DFT results

At the r2SCAN meta-GGA level, cubic AlBe$_4$Fe (F$\bar{4}$3m) shows a net magnetization of 0.00 μB per atom.